ωB97M-V/SMD//B3LYP-D4 run on Si-C scission of SiF3-CH2Cl by HF2⁻ in water, modelling a low-k film before or after plasma exposure, 3 additional explicit water molecules, 1 M etchant, associative mechanism (remark: this method missed its lab check) finished: Gibbs energy of the reactant complex relative to the separated reactants (25 °C) = 26.7 kJ/mol, Gibbs energy of the first intermediate relative to the separated reactants (adduct, 25 °C) = -16.1 kJ/mol, Gibbs energy of the second transition state relative to the separated reactants (Si-F forms and H transfer, 25 °C) = 1.7 kJ/mol, Gibbs energy of the second intermediate relative to the separated reactants (adduct, 25 °C) = -11.4 kJ/mol, Gibbs energy of the third transition state relative to the separated reactants (Si-C breaks and 2 H transfers, 25 °C) = 69.7 kJ/mol, Gibbs energy of the product complex relative to the separated reactants (25 °C) = -149.9 kJ/mol
ωB97M-V/SMD//B3LYP-D4 run on Si(SiH3)3-SiH3 + OH⁻ + N(CH3)4⁺ (aqueous Si–Si cleavage, Si cluster model), 3 extra explicit H2O, [preassociated etchant] = 1 M, associative mechanism (remark: this method missed its lab check) finished: Gibbs energy of the reactant complex relative to the separated reactants (25 °C) = 29.6 kJ/mol, Gibbs energy of the first transition state relative to the separated reactants (Si-O forms, 25 °C) = 46.4 kJ/mol, Gibbs energy of the first intermediate relative to the separated reactants (adduct, 25 °C) = 37.4 kJ/mol, Gibbs energy of the second transition state relative to the separated reactants (Si-Si breaks, 25 °C) = 59.4 kJ/mol, Gibbs energy of the second intermediate relative to the separated reactants (with the bond broken and a new group on the center, 25 °C) = 46.2 kJ/mol, Gibbs energy of the third transition state relative to the separated reactants (H transfer, 25 °C) = 48.1 kJ/mol
LC-ωPBE-D3(BJ)/SMD//B3LYP-D4 run on In-As bond breaking by H2O in the water-solvated In(OH)2(H2O)-AsH2 cluster model of InAs, hydrolysis in pure water, 2 additional explicit water molecules (remark: this method missed its lab check; includes the metal's uptake of water; the metal may hold too few waters) finished: Gibbs energy of the reactant complex relative to the separated reactants (25 °C) = -2.8 kJ/mol, Gibbs energy of the first transition state relative to the separated reactants (3 H transfers, 25 °C) = 85.2 kJ/mol, Gibbs energy of the intermediate relative to the separated reactants (with the bond whole and no new group other than water on the metal, 25 °C) = 37.9 kJ/mol, Gibbs energy of the second transition state relative to the separated reactants (In-As breaks, 25 °C) = 48.2 kJ/mol, Gibbs energy of the product complex relative to the separated reactants (25 °C) = 41.8 kJ/mol
LC-ωPBE-D3(BJ)/SMD//B3LYP-D4 run on the aqueous cleavage of the Ga-N bond of Ga(NH2)2(NH3)-NHGa(NH2)2(NH3) (a cluster model of GaN) by HF with H3O⁺, 3 further explicit waters, etchant at 1 mol/L, its parts already together, a path on which the metal first binds the new group (remark: this method missed its lab check; includes the metal's uptake of water; the metal may hold too few waters; forms with a further bridge, which can be much lower, were left out) finished: Gibbs energy of the reactant complex relative to the separated reactants (25 °C) = -309.8 kJ/mol, Gibbs energy of the first transition state relative to the separated reactants (Ga-F forms, 25 °C) = -283.6 kJ/mol, Gibbs energy of the intermediate relative to the separated reactants (with the bond whole and a new group other than water on the metal, 25 °C) = -327.9 kJ/mol, Gibbs energy of the second transition state relative to the separated reactants (Ga-N breaks, 25 °C) = -259.7 kJ/mol, Gibbs energy of the product complex relative to the separated reactants (25 °C) = -335.2 kJ/mol